| crystal | symmetry | case | method | remark | cleavage energy E_cl [J/m2] |
|---|---|---|---|---|---|
| beta-HfNBr | R-3m | ultrathin sheet, 2-layer | PBE+D3(BJ) | - | 0.32 |
| trigonal MgBrI | P3m1 | ultrathin sheet, 2-layer | LDA | - | 0.12 |
| rhombohedral BiSbSe2Te | R3m | ultrathin sheet, 3-layer | PBE+D3(BJ) | - | 0.43 |
| BiSbSeTe2 | C2/m | sheet, 2 layers | PBE+D3(BJ) | - | 0.44 |
| rhombohedral MoAsBr | R3m | ultrathin sheet, 4-layer | LDA | - | 0.75 |
| rhombohedral Sb2Te3 | R-3m | ultrathin sheet, 2-layer | PBE+D3(BJ) | - | 0.48 |
| monoclinic ZrSnS2Se2 | Pm | ultrathin sheet, 1L | MACE-MPA-0+D3(BJ) (machine-learned potential) | - | 0.44 |
| monoclinic ordered Hf0.5Zr0.5S3 | Pm | ultrathin sheet, 2-layer | PBE+D3(BJ) | - | 0.41 |
| hexagonal ordered GaTe0.5Se0.5 | P6_3mc | ultrathin sheet, 1L | r2SCAN+D3(BJ) | - | 0.26 |
| rhombohedral Sb2Se3 | R-3m | ultrathin sheet, 1L | LDA | doubtful: it includes the strain energy of another functional's geometry | 0.30 |
| HfZrSe2Te2 | Pm | sheet, 1 layer | PBE+D3(BJ) | - | 0.47 |
| hexagonal BAs | P6_3/mmc | ultrathin sheet, 2-layer | rev-vdW-DF2 | - | 0.35 |
| alpha-GeSe | - | ultrathin sheet, 1L | LDA | - | 0.43 |
| orthorhombic C | Fmmm | ultrathin sheet, 2-layer | LDA | doubtful: it includes the strain energy of another functional's geometry | 0.14 |
| trigonal SnSSe | P-3m1 | ultrathin sheet, 2-layer | LDA | - | 0.19 |
| orthorhombic BN | Fmm2 | ultrathin sheet, 1L | LDA | - | 0.15 |